Calculated properties

With r²SCAN+U, we obtain for NiFeF₆ (space group Fm3̄m) a ρ of 3.49 g/cm³, an energy above the convex hull of competing phases of 56 meV atom⁻¹ and a density of states at the Fermi energy of 0.14 per eV per atom.

With r²SCAN, we obtain for Th2SiO6 (space group C2/c) a ρ of 8.47 g/cm³, an energy above the convex hull of competing phases of 77 meV atom⁻¹ and a cohesion energy of 7.47 eV atom⁻¹.

With r²SCAN, we obtain for Zr5Sn4 (space group P63/mcm) a ρ of 7.69 g/cm³, an energy above the convex hull of competing phases of -38 meV atom⁻¹, a cohesion energy of 5.26 eV atom⁻¹ and a density of states at the Fermi energy of 0.48 per eV per atom.

Calculations on CoCrN₂ (space group Pna2₁) with r²SCAN yield a ρ of 5.43 g/cm³, an energy above the convex hull of competing phases of 142 meV atom⁻¹, a cohesion energy of 4.74 eV atom⁻¹ and a density of states at the Fermi energy of 0.12 per eV per atom.

Calculations on Ba₂CrS₄ (space group P2₁/m) with r²SCAN yield a ρ of 3.93 g/cm³ and a cohesion energy of 4.53 eV atom⁻¹.

With r²SCAN, we obtain for Hf₆PoTe₂ (space group P6₃/mcm) a ρ of 11.84 g/cm³, an energy above the convex hull of competing phases of 128 meV atom⁻¹, a cohesion energy of 5.37 eV atom⁻¹ and a density of states at the Fermi energy of 0.35 per eV per atom.

With r²SCAN, we obtain for LiTc (space group P6̄m2) (no spin) a ρ of 5.68 g/cm³, a cohesion energy of 3.76 eV atom⁻¹ and a density of states at the Fermi energy of 0.80 per eV per atom.

Calculations on Ba₃P₂ (space group Immm) with PBE yield a ρ of 3.52 g/cm³, an energy above the convex hull of competing phases of 81 meV atom⁻¹, a cohesion energy of 3.48 eV atom⁻¹ and a density of states at the Fermi energy of 0.02 per eV per atom.